DFT results

LDA run on Ta2ScLuO8 in C2, No. 5 (remark: doubtful: it includes the strain energy of another functional's geometry) finished: formation energy = -3.6 eV/atom
PET-OMat-S (machine-learned potential) run on VTl3Se4 in I-43m, No. 217 finished: formation energy = -0.6 eV/atom
MS-PBEl run on ZnLaSi in P63/mmc, No. 194 finished: formation energy = -0.6 eV/atom
r2SCAN run on AlZn2CuSe4 in I-42m, No. 121 finished: formation energy = -0.8 eV/atom
optB88-vdW run on Pt2TiSe4Te2 in P-3m1, No. 164 (remark: doubtful: it includes the strain energy of another functional's geometry) finished: formation energy = -0.6 eV/atom
r2SCAN run on Al2GaNP2 in Cm, No. 8 finished: formation energy = -0.7 eV/atom
AM05 run on MgGa2SiAs4 in I-42m finished: formation energy = -0.3 eV/atom
HSE06+D3(BJ) run on BiSb3Te6 in Cm, No. 8 finished: formation energy = -0.1 eV/atom
PBEsol run on MgBeHg2S4 in I-42m finished: formation energy = -0.7 eV/atom
r2SCAN run on Ag2InSb in Pmmm, No. 47 (remark: doubtful: it relaxed to a cell whose proportions differ from the given one's by over 8%) finished: formation energy = 0.1 eV/atom
LDA run on Co2BaO6 in P-31m, No. 162 (remark: doubtful) finished: formation energy = -1.6 eV/atom
LDA run on ordered Al0.75Ga0.25Te0.5Se0.25S0.25 in Cm, No. 8 finished: formation energy = -0.6 eV/atom
HSE06 run on InCuTiZr in P4mm, No. 99 (remark: doubtful: it includes the strain energy of another functional's geometry) finished: formation energy = -0.1 eV/atom
HSE06 run on CuPd2Ga in Fm-3m, No. 225 finished: formation energy = -0.6 eV/atom
r2SCAN run on SrYAu2Ga2 in P-3m1 finished: formation energy = -0.8 eV/atom
SOGGA11 run on Cu2AgMg3 in P4/mmm, No. 123 finished: formation energy = -0.2 eV/atom
PBEsol run on ordered Hg0.5Zn0.5Se0.75Te0.25 in Pm, No. 6 finished: formation energy = -0.4 eV/atom
PET-OMAD-S (machine-learned potential) run on Al3W3NbTa2Ti3 in Cmm2, No. 35 finished: formation energy = -0.2 eV/atom
PET-OMAD-S (machine-learned potential) run on Ag2CdSnSe3S in Pm finished: formation energy = -0.2 eV/atom
LAK run on VTa2GeSi5 in C2, No. 5 (remark: doubtful: it includes the strain energy of another functional's geometry) finished: formation energy = -0.3 eV/atom
LDA run on Cd7S5SeTe in R3m, No. 160 (remark: doubtful: it includes the strain energy of another functional's geometry) finished: formation energy = -0.5 eV/atom
PBEsol+SOC run on GaRhTi in P63/mmc, No. 194 finished: formation energy = -0.8 eV/atom
r2SCAN+rVV10 run on Cd2MgTe3 in Pm, No. 6 (remark: doubtful: it includes the strain energy of another functional's geometry) finished: formation energy = -0.7 eV/atom
PET-OMAD-S (machine-learned potential) run on Al4NP2As in Pmm2, No. 25 finished: formation energy = -0.6 eV/atom